perovskite modification of BiScO3, stress-free, space group R3c, pseudocubic axes a ≤ b ≤ c by PBEsol (remark: not checked against measurements) => mean Sc polar displacement along the a axis 0.159 angstrom, mean polar displacement Δ_Sc along b 0.159 angstrom, average polar displacement of Sc along c 0.159 angstrom